Calculated properties

Crystal, Case, Method, Remark, "Log10 of the permeability in mol/(m s Pa) (that cell's, dilute gas, 200 °C)", "Log10 of the permeability in mol/(m s Pa) (that cell's, dilute gas, 400 °C)"
hybrid organosilica glass (SiCOH) with CH2 substituted for one in four bridging oxygens (simulation cell Si32C16O48H32), "one Cl2 molecule, one cell's bottleneck, ring composition 8 Si, 1 C, 7 O, center 1.9 Å from the nearest unperturbed host atom, shortest guest–host distance 2.37 Å (Cl–H)", transition-state theory on r2SCAN+rVV10, "not checked against measurements; the glass is a bond-switching model; for the intact gas, which may also react with the glass; one of the path's saddles is unconfirmed, so the barrier may be too low; uncertain by an order of magnitude or more; a real film may be far more permeable", -58.1, -45.6
Si40O40N18C10H14 model of amorphous SiOCN with 11 at.% hydrogen, "one Ar atom, single-cell bottleneck in a ring containing 7 silicon, 2 nitrogen and 5 oxygen atoms, center-to-nearest-atom distance 1.81 Å in the pristine glass, closest approach 2.50 Å between Ar and O", transition-state theory on r2SCAN+rVV10, not checked against measurements; the glass is a bond-switching model; uncertain by an order of magnitude or more; a real film may be far more permeable, -42.6, -34.2